Computed values

- Cu located at the Σ7 (321)[1̄11] symmetrical tilt grain boundary in body-centred cubic Mo, 0.93 nm² per solute atom: RPBE (remark: the same calculation in r2SCAN missed its lab check) E_seg,min (from a bulk Mo substitutional site, negative if bound) -0.86 eV
- Nb at the coincidence boundary between Mo (110) and TiN (001), solute coverage 1 atom per 0.84 nm², 12:10 coincidence cell, 26.2° rotation, TiN strained -1.9% and -4.1%: DFT (r2SCAN) (remark: not checked against measurements; an idealized interface, with no sites tried inside the TiN) E_seg,min (from a bulk Mo substitutional site, negative if bound) -0.23 eV
- Ag at the Mo(110)/α-Al₂O₃(0001) coincidence interface with Al-terminated α-Al₂O₃, solute coverage 1 atom per 0.77 nm², 11:4 coincidence cell, 7.1° rotation, Al₂O₃ strained 2.4% and -3.9%: DFT (r2SCAN) (remark: not checked against measurements; an idealized interface, with no sites tried inside the Al2O3; the cell's two interfaces act on each other across the thin layer) E_seg,min (from a bulk Mo substitutional site, negative if bound) -1.37 eV
- P segregated to the coincidence interface between Mo(110) and Ru(0001), substituting on the most open Mo site, one solute atom per 1.05 nm², matched at 15:16 surface cells, rotated by 24.7°, Ru strained by 3% and 0.9%: DFT (r2SCAN) (remark: not checked against measurements; an idealized interface, with no sites tried inside the Ru) E_seg relative to a substitutional site in bulk Mo (negative if bound) -1.08 eV